crystal, space group, expt., functional, result
CuTcO4, I41/a, -, r2SCAN+U, density 4.62 g/cm³; energy above competing phases 45 meV/atom
orthorhombic Bi2Se3, Pnma, "Bi2Se3 (tetradymite, R-3m): density = 7.51 g/cm³", r2SCAN+D4, density 7.56 g/cm³; energy above competing phases 12 meV/atom
monoclinic YThAsO2, "C2/m, no. 12", -, r2SCAN+rVV10, density 7.72 g/cm³; energy above competing phases 119 meV/atom; cohesive energy 7.05 eV/atom
orthorhombic CdIn2SnN4, "Pmc2_1, no. 26", -, r2SCAN+rVV10, density 6.93 g/cm³; energy above competing phases 43 meV/atom; cohesive energy 3.68 eV/atom
NaSc28As24Te8, P-3m1, -, r2SCAN+rVV10, density 4.93 g/cm³; energy above competing phases 36 meV/atom; cohesive energy 4.99 eV/atom; states at Fermi level 0.18 per eV per atom
triclinic Cs4BeAl3Ti3O12(AsO4), "P1, no. 1", -, r2SCAN, density 3.70 g/cm³; energy above competing phases 17 meV/atom; cohesive energy 5.66 eV/atom
rhombohedral Fe5NiAl4, "R3m, no. 160", -, r2SCAN, density 6.11 g/cm³; energy above competing phases 92 meV/atom; cohesive energy 4.47 eV/atom; states at Fermi level 0.58 per eV per atom
tetragonal BaIr2P4, "I4/mmm, no. 139", -, r2SCAN, density 8.08 g/cm³; energy above competing phases 154 meV/atom; cohesive energy 5.06 eV/atom; states at Fermi level 0.31 per eV per atom
monoclinic AgPb3BiTe5, "Cm, no. 8", -, r2SCAN+rVV10, density 8.14 g/cm³; energy above competing phases 38 meV/atom; cohesive energy 3.09 eV/atom
Li2Zr5O2, R3m, -, r2SCAN, density 5.82 g/cm³; energy above competing phases 130 meV/atom; cohesive energy 5.35 eV/atom; states at Fermi level 0.39 per eV per atom
tetragonal KSrCa3Co8GaGe7, "P4/nmm, no. 129", -, r2SCAN+rVV10, density 5.54 g/cm³; energy above competing phases 72 meV/atom; cohesive energy 4.17 eV/atom; states at Fermi level 0.37 per eV per atom
monoclinic SrFeGe2, "P2_1/m, no. 11", -, r2SCAN, density 5.73 g/cm³; energy above competing phases 116 meV/atom; cohesive energy 3.87 eV/atom; states at Fermi level 0.38 per eV per atom
tetragonal Hf2N2Te, "P4_2/nmc, no. 137", -, r2SCAN, density 8.88 g/cm³; cohesive energy 6.57 eV/atom
tetragonal Zr30Ag5In12Ga, "I422, no. 97", -, r2SCAN, density 7.39 g/cm³; energy above competing phases 42 meV/atom; cohesive energy 4.79 eV/atom; states at Fermi level 0.65 per eV per atom
tetragonal Y10Pt5Sb, "P4/nbm, no. 125", -, r2SCAN, density 8.26 g/cm³; energy above competing phases 34 meV/atom; cohesive energy 5.57 eV/atom; states at Fermi level 0.88 per eV per atom
orthorhombic MnNb17O18, "Pmmm, no. 47", -, r2SCAN, density 7.12 g/cm³; energy above competing phases 20 meV/atom; cohesive energy 6.74 eV/atom; states at Fermi level 0.33 per eV per atom